* CaYPd4Zn2 (P-6m2): r2SCAN electron-phonon resistivity at 300 K 12 uOhm cm